DD-r2SCAN run on monoclinic gallium oxide, complex formed by nitrogen substituting for oxygen and a gallium vacancy (N_O–V_Ga), with the Ga site 4-coordinated by O (⟨d⟩ = 1.84 Å) and the O site 3-coordinated by Ga (⟨d⟩ = 1.87 Å), net spin moment 2 μ_B at q = 0, 1 μ_B at q = -1 (remark: one charge is never the lowest (negative U); such values missed their lab check) finished: vertical optical emission energy, conduction band to defect, charge 0 before capture = 0.07 eV, vertical photoionization energy for electron emission from charge state -1 = 3.53 eV
rev-vdW-DF2 run on CH2 adsorbed on Si-terminated MnP-type RhSi(011) (axes b < a < c) precovered with 12.6 Si per nm², 1.58 nm² cell (remark: this method missed its lab check on clean surfaces; the search may have missed a lower arrangement of the layer) finished: formation energy relative to CH4(g) and H2(g) = 0.18 eV, change in E_ads with respect to the pristine surface (positive = less strongly bound) = -0.73 eV